Simulation summary

At the rev-vdW-DF2 level, Ti2ZnGa3 (R-3m, No. 166) shows an E_f of -0.30 eV atom⁻¹. According to GGA-PBEsol, Sb3AlNAs3 (Cm) (-3% biaxial strain in the (001) plane) has a unit-cell parameter a of 14.83 Å, a cell length b of 3.751 Å, a unit-cell edge length c of 6.661 Å, a ρ of 5.656 g/cm^3, a mean NN distance of 2.336 Å and a minimum first-shell distance around Al of 1.855 Å.